Simulation summary

Al3Pt2Rh [P4/mmm]; r2SCAN; theoretical band gap with spin-orbit coupling 0.00 eV
Sn4Ag4Sr3 [Immm]; r2SCAN; resistivity times mean free path along worst axis 48.3 ×10⁻¹⁶ Ω m²
Sn4IrNi3Sc2 [P-4m2]; r2SCAN; electrons per atom (filled shells, Sc 3d) 1.8; band centre from the Fermi level (filled shells, Sc 3d) -1.79 eV; electrons per atom (filled shells, Ni 3d) 9.0; band centre from the Fermi level (filled shells, Ni 3d) -2.01 eV; electrons per atom (filled shells, Ir 5d) 8.2; band centre from the Fermi level (filled shells, Ir 5d) -2.85 eV
YLi8O6 [R-3]; HSE06; theoretical band gap 0.00 eV
Ga2PtHf2 [P4/mbm]; r2SCAN; states at the Fermi level per eV per atom of its element (Hf 5d) 0.54; states at the Fermi level per eV per atom of its element (Pt 5d) 0.14; states at the Fermi level per eV per atom of its element (Ga 4s) 0.010; states at the Fermi level per eV per atom of its element (Ga 4p) 0.095
In3Ni12Zr [P4/mmm]; r2SCAN; nearest neighbours (Ni–In) 2.61 Å; nearest neighbours (Ni–Ni) 2.61 Å; nearest neighbours (Zr–Ni) 2.62 Å
RhPrSi2 [Cmcm]; r2SCAN; bulk modulus 125 GPa
GaZr4Sb [P4/mcc]; r2SCAN; unscreened plasma energy of free electrons 3.01 eV; least unscreened plasma energy over polarisations 2.43 eV; lowest plasmon 16.56 eV; sunlight absorbed by an opaque piece 45 %; daylight through a 10 nm film 24 %; width of hyperbolic range 0.00 eV
C16H24AgKN4O12 [I4/m]; r2SCAN+rVV10; bulk over shear modulus 2.99; longitudinal sound speed 3.91 km/s; transverse sound speed 1.88 km/s; mean sound speed 2.11 km/s; Debye temperature 302 K; minimum lattice thermal conductivity 0.98 W/(m K)
Y8CuGe5 [I-4]; r2SCAN; mean Bader basin volume (Y) 17.3 Å³; mean Bader basin volume (Cu) 31.0 Å³; mean Bader basin volume (Ge) 34.7 Å³
ZnTmCsTe3 [Cmcm]; r2SCAN+rVV10; electron mass (along a) 0.20 m_e; electron mass (along c) 1.0 m_e; electron mass (along b) 8.4 m_e
Tl2Pd5Li [I4/mmm]; r2SCAN; permittivity at 633 nm (ε1) -11; permittivity at 633 nm (ε2) 19
CoIr2 [Immm]; r2SCAN; mean Bader charge (Co) 0.46 e; mean Bader charge (Ir) -0.23 e
IrTh2Br2 [R-3m]; r2SCAN+rVV10; interband ε2 (0.5 eV) 13; interband ε2 (0.75 eV) 16; interband ε2 (1 eV) 9.7; interband ε2 (1.25 eV) 3.2; interband ε2 (1.5 eV) 4.8; interband ε2 (2 eV) 3.3
CrGeO4 [Cmmm]; r2SCAN; Curie temperature 364 K; mean field temperature 621 K; Curie Weiss temperature 621 K; magnon bandwidth 304 meV
Tm2Te5O13 [P-1]; r2SCAN+rVV10; elastic constant (C24) 4.5 GPa; elastic constant (C25) -0.8 GPa; elastic constant (C26) -10.4 GPa; elastic constant (C34) -6.0 GPa; elastic constant (C35) 7.9 GPa; elastic constant (C36) 4.9 GPa
MgPt2 [Cmcm]; r2SCAN; absorption of a small sphere in water (400 to 700 nm) 14 μm²/μm³; absorption of a small sphere in water (700 to 1350 nm) 4.4 μm²/μm³
IrCoKCl6 [C2]; r2SCAN+U+rVV10 shifted to the HSE06 gap; onset of direct absorption at 1 per μm 3.58 eV; theoretical onset above band gap 0.09 eV; onset of direct absorption at 10 per μm 4.05 eV; direct absorption at 589 nm 0.00 per μm; efficiency of an ideal solar cell 0.5 μm thick by direct absorption 0.9 %
AuRh2Mg3 [Cmmm]; r2SCAN; nearest neighbours (Mg–Rh) 2.67 Å; nearest neighbours (Mg–Au) 2.72 Å
BaNi(PO4)2 [P-3]; r2SCAN + SOC; valence spin splitting 0.00 meV; valence spin splitting coefficient α 0.00 eV Å; conduction spin splitting 0.00 meV; conduction spin splitting coefficient α 0.00 eV Å
CuRbC2 [P42/mmc]; r2SCAN; mean Bader basin volume (Rb) 31.1 Å³; mean Bader basin volume (Cu) 28.5 Å³; mean Bader basin volume (C) 19.4 Å³
GaMnLa3Se7 [P63]; r2SCAN+rVV10; mean Bader charge (La) 1.86 e; mean Bader charge (Mn) 1.11 e; mean Bader charge (Ga) 1.08 e; mean Bader charge (Se) -1.11 e
InAgRbF6 [C2]; r2SCAN; site moments (Ag) 0.59 μB
CuNi2CoN [P4/mmm]; r2SCAN; unscreened plasma energy of free electrons 3.21 eV; least unscreened plasma energy over polarisations 2.97 eV; lowest plasmon 12.21 eV; plasmonic quality −ε1/ε2 at 633 nm 0.10; sunlight absorbed by an opaque piece 48 %; daylight through a 10 nm film 39 %
Pd2Ni2Ti2HfAs4 [Pm]; r2SCAN; states at the Fermi level 0.13 per eV per atom
Cr4BiRbO14 [P21/c]; r2SCAN; distance to the next valence band 0.00 eV
RbSbCl2F2 [P2/c]; r2SCAN+rVV10; distance to the next valence band 0.10 eV
Ag2Tl2F7 [Cmmm]; r2SCAN; mean Bader charge (Tl) 1.72 e; mean Bader charge (Ag) 0.76 e; mean Bader charge (F) -0.71 e
ZrCu2Zn [P63/mmc]; r2SCAN; states at the Fermi level per eV per atom of its element (Zr 4d) 1.19; states at the Fermi level per eV per atom of its element (Cu 3d) 0.13; states at the Fermi level per eV per atom of its element (Zn 3d) 0.011
Ca4BaGe3 [P4/mmm]; r2SCAN; formation energy -0.65 eV/atom
In3Te [P4/mmm]; r2SCAN+rVV10; states at the Fermi level per eV per atom of its element (In 5s) 0.088; states at the Fermi level per eV per atom of its element (In 5p) 0.22; states at the Fermi level per eV per atom of its element (Te 5s) 0.017; states at the Fermi level per eV per atom of its element (Te 5p) 0.22
BaAu [Pm-3m]; r2SCAN; absorption of a small sphere in water (400 to 700 nm) 32 μm²/μm³; absorption of a small sphere in water (700 to 1350 nm) 15 μm²/μm³